* Si on Hf's site near the interface of monoclinic HfO2(001) on amorphous SiO2, interface 1, 1.3 Å deep in monoclinic HfO2, 7 bonds to O: HSE06 (remark: one site in one model; a metastable level; this method missed its lab check; includes rebonding) vertical level above valence band of monoclinic HfO2 (charge -1 to 0) 2.21 eV, relaxation energy after the vertical transition (charge -1 to 0) 3.26 eV, mass-weighted displacement ΔQ between the charge states (0/-1) 8.7 amu^½ Å